- tetragonal SrHfO3 in I4/mcm, -0.75% uniaxial strain along [110]: DFT-HSE06 effective mass of electrons 0.59 m₀
- tetragonal Al4SnSiTe2 in I-4, under biaxial strain of +2% in the (001) plane, other dimensions fixed: TASK theoretical min. direct gap 1.877 eV
- monoclinic Ag6AlSn3 in Cm: DFT-PBEsol cell volume per atom 19 Å³ per atom
- InGa2Se3 in C2/m: PET-OMAD-S+D3(BJ) (machine-learned potential) cell volume per atom 24 Å³ per atom
- tetragonal MgHgGe2P4 in I-4: DFT-HSE06 length of lattice vector a 5.728 Å, lattice constant c 10.77 Å, ρ_calc 4.643 g/cm^3, mean nearest-neighbour distance 2.383 Å, minimum first-shell distance around P 2.330 Å, distance from phosphorus to the furthest atom in its first coordination sphere 2.561 Å
- TiMoS2Te2 in P-6m2, on the lattice of ZrMoS2Te2: r2SCAN+rVV10 magnetization M 0.0 μB/atom
- hexagonal Co3Si in P63/mmc: OFR2 DOS near EF (about ±0.2 eV) 1.267 states/eV per atom, degree of spin polarisation around EF -70.18 %, maximum site-projected spin moment 1.123 μ_B
- Y3NiZn2Al3 in P-62m, -1% uniaxial strain along [0001]: DFT-r2SCAN mean transverse strain ε_trans 0.476 %